Computed values

According to HISS, a Ba2Mg6Sn3(10-10) slab [P-62m, No. 189] (t_film = 22.7 Å) has a calculated bandgap energy of 0.0 eV.
At the DFT-r2SCAN level, a neutral Si-on-Mg antisite in MgNiSi [I4/mmm, No. 139] (supercell size: 30 atoms, reference: pure elements) shows a defect formation enthalpy ΔHf of 0.9 eV.
At the optB88-vdW level, a Cs-for-Ba substitution (site 2 of 2) in Ba2Bi2O7 [Imma, No. 74] (1 out of 8) (remark: doubtful: it includes the strain energy of another functional's geometry) shows a substitution energy E_sub of 4.9 eV.
According to DFT-r2SCAN, RuRhZnSn [F-43m] has a lattice parameter a of 6.195 angstrom.
At the DFT-r2SCAN level, a Ni3Sn-type Ti3In(10-10) slab (t_film = 5.1 Å) shows a calculated bandgap energy of 0.0 eV.
At the r2SCAN+D3(BJ) level, a MgZn2S2Se(100) slab [Imm2, No. 44] (t_film = 3.9 Å) shows a calculated bandgap energy of 3.3 eV.
At the PET-MAD-S 1.6 (machine-learned potential) level, potassium silver trifluoride [Pnma, No. 62] shows an E_f of -2.1 eV/atom.
According to DFT-r2SCAN, Sb4SiSe8 [F-43m, No. 216] has an energy at which optical absorption first reaches 10 per micrometre of 1.682 eV, a 589 nm reflectivity of 41.57 %, an index of refraction at 589 nm of 4.449, an extinction coefficient k at 589 nm of 0.875, an index of refraction at 193 nm of 1.245 and an extinction coefficient k at 193 nm of 1.836.
According to DFT-PBEsol, a thin (11-20)-oriented layer of CaPtAl2 (around 9 Å in thickness, indices relative to the ordered structure's axes, outermost Al exchanged for Mg) has an average nearest-neighbor distance of 2.613 angstrom, an out-of-plane distance between the outermost atoms of 6.991 angstrom and a nearest-neighbour distance from a substitution site to the rest of the slab of 2.638 angstrom.
According to DFT-r2SCAN, a Ba-for-La substitution in LaPtAs [P-6m2, No. 187] (1 out of 12) has an electronic density of states near the Fermi level (within about 0.4 eV) of 0.318 states/eV per atom.
According to DFT-r2SCAN, titanium monosilicide [Cmmm, No. 65] has a lattice parameter a of 3.655 angstrom, a length of lattice vector b of 4.134 angstrom and a lattice parameter c of 3.805 angstrom.
At the DFT-r2SCAN level, a neutral Sc vacancy (site 2 of 3) in Sc3InN4 [Cmmm] (32-atom cell, from the pure elements) shows a defect formation enthalpy ΔHf of 9.8 eV.
At the DFT-HSE06 level, an InGa3N2As2(11-20) slab [P3m1, No. 156] (t_film = 3.6 Å) shows a CBM depth below vacuum of 3.2 eV.
According to BEEF-vdW, a (11-20) film of HfAgZn (about 9 Å thick, with Au for the outermost Ag) has an electron work function of 4.8 eV.
At the SevenNet-l3i5 (machine-learned potential) level, Hf2NbC3 [P-3m1, No. 164] shows an E_f of -0.9 eV/atom.
At the DD-RSH-CAM level, Ge substituting for In (site 1 of 2) in MgIn2Se4 [I-4] (1 in 10) shows a calculated widest gap in the density of states around EF of 1.479 eV, a calculated energy gap between occupied and unoccupied states of 0.881 eV, a M_tot per cell of 1 Bohr magnetons and a largest single-site spin moment (m_max) of 0.131 Bohr magnetons.
At the SG4 level, a 2D slab of Sb2STe2 [P2/m, No. 10] (1L) shows an ionisation energy of 5.0 eV.
According to mBEEF, MgZnS2 [Pmc21] (remark: doubtful: it includes the strain energy of another functional's geometry) has an E_f of -1.3 eV/atom.
At the DFT-HSE06 level, a CaZrV2O8(100) slab [I-4m2, No. 119] (t_film = 3.5 Å) shows a surface energy per unit area of 0.6 J m⁻².
According to DFT-HSE06, a neutral Hf-on-In antisite in Hf6PtIn2 [P-62m, No. 189] (supercell size: 27 atoms, reference: pure elements) (remark: doubtful: it includes the strain energy of another functional's geometry) has a defect formation enthalpy ΔHf of 0.8 eV.
According to GFN1-xTB (tight binding), Nb2W2S7Te [P3m1, No. 156] has an electronic density of states near the Fermi level (within about 0.4 eV) of 0.584 states/eV per atom.
At the PET-OMat-S+D3(BJ) (machine-learned potential) level, AlGa4N3As2 [P1] shows a polycrystalline longitudinal sound velocity of 6.165 km/s, a polycrystalline transverse sound velocity of 3.597 km/s and a Debye temperature from elastic constants of 480.7 K.
According to DFT-HSE06, a Ba4InO(001) slab [I4_1/a, No. 88] (t_film = 9.0 Å) has an electronic density of states near the Fermi level (within about 0.2 eV) of 0.870 states/eV per atom.
At the DFT (LDA) level, a Sb-for-Sn substitution (site 1 of 2) in NaLiSn2Br6 [R3, No. 146] (1 out of 6) shows a M_tot per cell of 1 Bohr magnetons and a largest single-site spin moment (m_max) of 0.280 Bohr magnetons.
At the DFT-r2SCAN level, a Si-for-Ga substitution (site 3 of 3) in InGa5As6 [P-4m2, No. 115] (1 out of 20) shows a lattice parameter a of 4.066 angstrom, a lattice parameter c of 17.22 angstrom, an average distance from the dopant site to its 4 nearest neighbors of 2.406 angstrom and a volumetric strain based on volume per atom of 0.316 %.
At the PBEsol+DMFT level, a neutral Ni vacancy defect (next to 2 In, 6 Ni, 2 Sb and 1 Sn) in Ni6In2SnSb [Pmm2, No. 25] (supercell of 30 atoms) shows a highest long-lived on-site d-electron moment in the paramagnetic (PM) phase of 0.097 Bohr magnetons and a maximum short-time (τ = 0) d-shell moment of 0.996 Bohr magnetons.
At the DFT-r2SCAN level, V4Mo5 [C2/m, No. 12] shows a lattice parameter a of 9.328 angstrom, a length of lattice vector b of 4.312 angstrom, a lattice parameter c of 7.995 angstrom, a density of 8.669 g/cm3, an average nearest-neighbor distance of 2.640 angstrom and an angle β between the conventional lattice vectors a and c of 125.5 deg.
At the DFT-r2SCAN level, Ca2Pb2TeS3 [I4/mmm, No. 139] shows a volume of 27 A^3/atom.
According to DFT-PBEsol, Cd2Ge2P3As [C2] has a Debye temperature from elastic constants of 312.1 K.
According to MACE-MPA-0 (machine-learned potential), Co2Pt7 [Fmmm, No. 69] (remark: without LO-TO splitting) has a highest phonon wavenumber at q = 0 (without LO–TO splitting) of 196 cm^-1.
According to DFT-r2SCAN, NbW2AlN4 [P3m1, No. 156] has an electronic density of states near the Fermi level (within about 0.2 eV) of 0.381 states/eV per atom.
At the r2SCAN+rVV10 level, a Mg4NiCu(101) slab [P4/mcc, No. 124] (t_film = 6.0 Å) shows an electron work function of 3.8 eV.